Simulation summary

With r²SCAN+rVV10, we obtain for a surface Si atom (bonded to 3 Ge, and to F of the adsorbate; 2.7 Å below the adsorbate-free surface's top heavy atom) beside reacted ClF3 (split into Cl (on Si) and 3 × F (on Si)) on Si0.5Ge0.5(100) with Si–OH and Ge–H on every dimer, alternating sides along the dimer row (adsorbate coverage of 0.82 per nm²) (remark: one random arrangement of the alloy; other products may be lower) a shortest bond length Si-Ge of 2.37 Å, a longest bond length Si-Ge of 2.44 Å and a bond length Si-F (to the adsorbate) of 1.61 Å.